Simulation summary

formula	space group	system	theory	ionization energy [eV]
HgSbSeS2	-	two-dimensional structure	GGA-PBEsol	5.83
K2S3(100) slab	Cmc21	3.6 Å thick layer	PBE0@PBE	5.87
BiInBr6	-	neutral Vac_{Bi} defect in a sheet, in-plane strain ε_xx = ε_yy = +2.4%, 32 atoms per cell	GGA-PBEsol	6.89
Sn2SiGe3(100) slab	Imm2	4.2-Å-thick slab passivated with hydrogen	GGA-PBEsol	4.78